Simulation summary

Task: estimate the PW6B95-D3(BJ)//ωB97X-D3(BJ) result for the gas-phase protolysis TaH3Cp2 + CH3OH → TaH2(CH3O)Cp2 + H2 (remark: the same calculation in ωB97M-V missed its lab check on transition metals' reaction enthalpies).
Answer: enthalpy of reaction at 298 K -21.9 kJ/mol

Q: What does HSE06 give for Sr on the Ga site in beta-Ga<sub>2</sub>O<sub>3</sub> (charge 0, spin 1/2, on the Ga site with 6 O at a mean 2.00 Å, about C1 symmetry, nucleus: Ga with 6 O at 1.93 to 2.09 Å, 2.09 Å from the atom with the most spin) (remark: a lower, rearranged state exists; the isotropic part lacks core polarization)?
A: The ⁶⁹Ga principal hyperfine coupling constant (smallest in magnitude) is -31.3 MHz, the ⁶⁹Ga A-tensor eigenvalue of intermediate magnitude is -32.6 MHz and the principal value of A(⁶⁹Ga) with the greatest magnitude is -33.0 MHz.

Task: estimate the r2SCAN+rVV10 result for the etch step (*O)SiCl3 + HCl(g) + H2O(g) → *OH + H2O(g) + SiCl4(g) (HCl breaking the last Si-O back bond, with H2O as the proton's relay; once the site has reacted with 2 HCl) on (101) surface of α-cristobalite SiO<sub>2</sub> with a single-silanol density of 4.9 nm⁻² (1.63 nm² surface cell).
Answer: Δμ per cell along the outward normal (final minus initial surface, any gaseous product removed) 0.20 e Å

Q: What does r²SCAN give for an O atom (bonded to 2 In, 1 Ga and 1 Zn; 3.66 Å from the defect) at interstitial H (charge -1; as H on metal; nearest metals Zn at 1.7 Å, Zn at 1.9 Å, Zn at 2.5 Å, Zn at 2.8 Å and Zn at 3.1 Å) in amorphous In-Ga-Zn oxide (In:Ga:Zn = 2:1:3) (remark: such values missed their lab check; a learned potential made the glass; usually not the lowest form at this charge; includes a lasting rearrangement of the glass)?
A: The NQCC C_Q for ¹⁷O is -1.56 MHz and the quadrupolar asymmetry is 0.85.

Q: What does optB86b-vdW on r2SCAN geometries give for W diffusing interstitially in hafnium boride (HfB<sub>2</sub>) [No. 191] (remark: not checked against measurements; a lower path may be missing)?
A: The in-plane migration barrier, (001) plane is 2.32 eV, the upper-bound activation energy for migration in three dimensions is 2.65 eV and the interstitial migration energy E<sub>m</sub> along a path that never takes a substitutional site is 1.89 eV.

Q: What does HSE06 give for Pca2₁ Hf<sub>0.25</sub>Zr<sub>0.75</sub>O<sub>2</sub> with 6.25% Gd on cation sites, compensated by vacancies on 1.56% of O sites (zero pressure, one Zr<sub>23</sub>Hf<sub>7</sub>Gd<sub>2</sub>O<sub>63</sub> SQS)?
A: The orientationally averaged static dielectric constant, clamped cell is 24.2, the static dielectric constant along the long a axis at fixed strain is 20.6, the strain-clamped static dielectric constant ε<sub>bb</sub> is 25.4 and the static dielectric constant parallel to the polarization axis c at constant strain is 26.5.

Q: What does rev-vdW-DF2 give for the band of the antisymmetric Si-N stretch of NH bonded to two Si (one mode per cell) at the reacting site after the step N-H* + SiCl4 → N-SiCl3* + HCl on β-Si<sub>3</sub>N<sub>4</sub>(0001) with NH<sub>2</sub> and NH coverages of 6.0 and 6.0 nm⁻² (cell area 1.5 nm²) (remark: the product may have lower forms)?
A: The average length of the stretching bonds is 1.693 Å.

Task: estimate the transition-state theory on r2SCAN+rVV10 result for the reaction F* + H* → HF(g) (recombinative desorption) at facing atoms of two dimer rows (Ge-F and Ge-H) on otherwise clean Ge(001)-2×1 (2.56 nm² cell) (remark: this method missed its lab check on barriers).
Answer: log10 of the rate coefficient for crossing the barrier, in s⁻¹, at 300 °C -1.7, log10 of the rate coefficient for crossing the barrier, in s⁻¹, at 400 °C 0.5 and log10 of the rate coefficient for crossing the barrier, in s⁻¹, at 500 °C 2.2

Task: estimate the r²SCAN result for an In atom (bonded to 6 O; 3.58 Å from the defect) at interstitial H (charge +1; as a hydroxyl; nearest metals Ga at 2.4 Å, Ga at 2.5 Å, Ga at 3.2 Å, Ga at 3.2 Å and In at 3.5 Å) in amorphous mixed oxide of indium, gallium and zinc in the atomic proportions 2:3:1 (remark: not checked against measurements; a learned potential made the glass; includes a lasting rearrangement of the glass; without the cell's charged background, about 0.2 eV higher per unit of positive charge; with the core hole its sign may differ).
Answer: In 1s binding energy shift in the initial-state approximation, relative to the In mean in the pristine film 0.10 eV and initial-state In 1s core-level binding energy shift relative to the same atom in the defect-free structure 0.05 eV

Q: What does r2SCAN+rVV10 give for the reaction Hf* + 4 F* + 4 Htfac(g) → Hf vacancy + Hf(tfac)4(g) + 4 HF(g) (tfac = trifluoroacetylacetonate) at a top Hf atom (originally bonded to 6 F; already out on the surface, 6.3 Å from its lattice site) on fluorinated monoclinic HfO2(-111), with 18.3 F per nm² (in a rebuilt form of the surface, 1.31 nm² cell) (remark: this method missed its lab check on which materials etch; the surface has many rebuilt forms, and lower ones may exist; the surface is metastable, as it has a lower form)?
A: The overall energy of reaction per atom etched is 2.24 eV.

Q: What does r2SCAN+rVV10 give for the reaction SiH2Cl2(g) + NH2* → NH(SiH2Cl)* + HCl(g) (exchange with a surface group; the two bonds swap partners) at a surface Ga atom on otherwise clean GaN(10-10) surface (H on an adjacent N, 1.32 nm² surface cell) (remark: not checked against measurements; a barrierless path may exist; a lower path may exist)?
A: The activation barrier from an intermediate is 1.57 eV, the apparent barrier referenced to separated reactants is -0.65 eV, the ΔE‡_rev (referenced to an intermediate) is 1.18 eV and the overall energy barrier including desorption (largest rise from any state to a later one) is 1.79 eV.

Q: What does rev-vdW-DF2 give for NH<sub>2</sub> adsorbed on the (110) facet of Mo<sub>5</sub>Si<sub>3</sub> with Si as the terminating layer?
A: The d(N_ads–Mo_surf), shortest is 2.15 Å and the N-H bond length of the adsorbed species is 1.02 Å.

Q: What does r2SCAN molecular dynamics give for the recoil ejection of SiI from the surface of I-modified (100) Si (2×1 reconstruction, starting termination of one H per dimer atom, 3.4 I-for-H substitutions per nm²) (1.18 nm² cell, 0 K, initial velocity along the outward normal given to the whole SiI unit, which is anchored by 3 Si-Si bonds and whose Si sits 2.27 Å below the top atom) (remark: not checked against measurements)?
A: The outward E<sub>kin</sub> of Si after escape (estimate for 31.27 eV recoil) is 0.38 eV.

Task: estimate the r2SCAN+rVV10 on rev-vdW-DF2 geometries result for an ordered monolayer of the amine C10H6F17N (R-NH2 → RNH2*, R = 1H,1H,2H,2H-perfluorodecyl) on (0001) face of bare titanium (areal density 3.37 nm⁻², 1-molecule supercell) (remark: not checked against measurements; r2SCAN+rVV10's magnetism here may be an artefact).
Answer: work function Φ of the uncoated substrate 4.62 eV

Task: estimate the LAK on r2SCAN geometries result for an In atom (bonded to 5 O; 3.69 Å from the defect) at an O vacancy (charge +2; the missing O was bonded to 3 Zn; nearest metals Zn at 2.1 Å, Zn at 2.2 Å, Zn at 2.8 Å, Zn at 2.8 Å and Zn at 3.2 Å) in In-Zn-O in the amorphous phase (In:Zn at. ratio 1:2) (remark: such values missed their lab check, which had only other elements; a learned potential made the glass).
Answer: ¹¹⁵In quadrupole coupling C_Q (eQV_zz/h) 291 MHz

Q: What does r2SCAN ΔSCF on r2SCAN+rVV10 geometries give for a surface Ti atom (bonded to 5 N, and to O of the adsorbate; 0.1 Å above the adsorbate-free surface's top heavy atom) beside reacted SOCl2 (split into OS (on Ti) and 2 × Cl (on Ti)) on bare TiN (100) substrate (coverage 0.86 × 10¹⁴ cm⁻²) (remark: its lab check passed, but had no case like this; other products may be lower)?
A: The XPS chemical shift of Ti 2p3/2 from the substrate component is 0.65 eV, the ΔBE_initial(Ti 2p3/2) vs. substrate peak is 0.48 eV and the final-state contribution to the Ti 2p3/2 core-level shift relative to the substrate peak is 0.17 eV.

Task: estimate the PBEsol result for Fe on the Si site in 4H-SiC (4H polytype, hexagonal silicon site, q = +2, 2 unpaired spins) (remark: from a small supercell, whose images affect the defect strongly; sensitive to a small gap between the defect's levels).
Answer: Fe–C stretching force constant for the nearest C atom 10.8 eV/Å² and bond-stretching force constant between iron and each of its 2nd to 4th closest carbon atoms 10.1 eV/Å²

Task: estimate the RPBE on r2SCAN geometries result for an Na atom inserted into amorphous Ru<sub>72</sub>B<sub>28</sub> (geometry-optimized from the largest cavities, site average) (remark: not checked against measurements; a learned potential made the glass; other atoms move most in some hops).
Answer: E<sub>sol</sub>(TS) of the lowest-barrier hop, ref. bulk Na 4.41 eV

Q: What does r²SCAN give for Sn at the coincidence interface of Ir(111) with O-terminated α-quartz SiO2(0001) (substituting for Ir 0.7 Å from the interface plane, one solute atom per 0.83 nm², matched at 13:4 surface cells, rotated by 13.9°, SiO2 strained by -0.4% and -0.4%) (remark: not checked against measurements; an idealized interface, with no sites tried inside the SiO2; the partner has distorted)?
A: The solute segregation energy, referenced to a substitutional site in bulk Ir (negative values favour segregation) is -2.14 eV.

Task: estimate the r2SCAN-D4//ωB97X-D3(BJ) result for the product complex for the gas-phase protonolysis reaction MoHCl<sub>3</sub> + H<sub>2</sub> → MoH<sub>2</sub>Cl<sub>2</sub> + HCl (2S+1 = 3) (remark: not checked against measurements).
Answer: enthalpy relative to the separated reactants at 298 K 115.9 kJ/mol

Task: estimate the RPBE//r2SCAN+rVV10 result for the etch step (*Ge)2(*SiH)Ge• + CCl4(g) → (*Ge)2(*SiH)GeCl + CCl3(g) (the dangling bond taking Cl from CCl4) on (2×1)-reconstructed Si<sub>0.5</sub>Ge<sub>0.5</sub>(100) surface with each dimer atom terminated by one hydrogen atom (1.22 nm² surface cell) (remark: r2SCAN+rVV10 missed its lab check on barriers; one random arrangement of the alloy; semilocal DFT tends to lower or remove radicals' barriers).
Answer: activation barrier relative to the adsorbed reactants 0.06 eV, ΔE‡ measured from the separated reactants 0.15 eV, reverse activation energy relative to the adsorbed products 0.83 eV and overall energy barrier (largest increase from any state to a subsequent one, including desorption) 0.15 eV

Q: What does PBE0-D3(BJ)//ωB97X-D3(BJ) give for the gas-phase protolysis Ti(CH3)2Cp2 + HCOOH → Ti(HCOO)(CH3)2Cp + CpH (remark: the same calculation in ωB97M-V missed its lab check on transition metals' reaction enthalpies)?
A: The enthalpy of reaction at 298 K is 1.3 kJ/mol.

Task: estimate the r2SCAN+rVV10 result for NH adsorbed on bare monoclinic HfO2(-111) (coverage 0.76 per nm², intact).
Answer: length of the shortest adsorbate-to-surface N-Hf bond 2.25 Å, length of the shortest adsorbate-to-surface N-O bond 1.49 Å and largest N-H bond length change upon adsorption -0.022 Å

Q: What does HSE06 at r2SCAN's lattice give for O on C's site next to Sn on C's site in C [Fd-3m] (charge +1, Cs symmetry, atom: the defect's O, with 2 C and 1 Sn as neighbours)?
A: The largest wavenumber from the one-atom partial Hessian (rest of the lattice frozen) is 913 cm^-1.